Zn₅Au (F-43m) | TPSS (remark: doubtful: it includes the strain energy of another functional's geometry) | formation energy -0.02 eV/atom